* UNi₂Al₃ (Cmmm, No. 65): DFT (LDA) mean density of states in a window of roughly ±0.4 eV centred on EF 1.246 states/eV per atom, max. atomic spin moment ms 1.469 μ_B
* WTi2VC4 (R3m), (11-20) surface, 6.0 Å film: HSE12s mean density of states in a window of roughly ±0.2 eV centred on EF 0.301 states/eV per atom